DFT results

1. hexagonal gallium(III) nitride, germanium-vacancy pair (Ge<sub>Ga</sub>–V<sub>Ga</sub>), net spin 3 μB at charge +1 and 2 μB at charge 0: HISS (remark: the spin is unsure; from an extrapolated curve; such barriers missed their lab check, and real ones can be far lower) classical capture barrier from the configuration-coordinate curves (electron capture at charge +1) 1.30 eV
2. RuTi (Pm-3m), In migration by the vacancy mechanism, on Ti's site, paired with a vacancy of Ti: r2SCAN Bader charge of In (in the lowest state) 0.35 e, magnetic moment of In (in the lowest state) 0 μB, relaxation volume (in the lowest state) -1.4 Å³, shortest In-Ru distance (in the lowest state) 2.70 Å, shortest In-Ti distance (in the lowest state) 3.03 Å
3. a Ga vacancy near the interface of pseudomorphic Al0.25Ga0.75N on GaN(0001), 6.1 Å into the Al0.25Ga0.75N from interface 2, the N face, (000-1), of GaN against Al0.25Ga0.75N, at a site bonded to 4 N: HSE06 (remark: one site in one model) net spin moment (charge state -2) 1 μB, shortest distance across the vacancy, N-N (charge state -2) 3.52 Å, largest Hirshfeld spin of one atom, on N (charge state -2) 0.74 μB
4. PH<sub>3</sub> on the clean SrO-terminated tetragonal SrTiO<sub>3</sub>(001) surface, coverage 0.83 per nm², intact: r2SCAN+rVV10 (remark: not checked against measurements; the real surface's reconstruction is left out) adsorption energy (negative if bound) -0.41 eV